First-principles data

Q: What does r2SCAN give for HfGdN<sub>2</sub> [R-3m, no. 166]?
A: The ρλ along the worst axis is 15.6 ×10⁻¹⁶ Ω m².

Task: estimate the r2SCAN result for CaTiSiO5 [C2/c].
Answer: bulk elastic modulus 136 GPa
In experiments on it, the bulk modulus is 131.4 GPa (titanite structure, A2/a, isothermal, high-pressure phase, fit to data above 3.6 GPa, K' fixed at 4, high-pressure X-ray diffraction).